Within GGA-PBEsol, Al3GaGeAs2Se [Cm, #8] is found to have a V/N of 23 Å3/atom.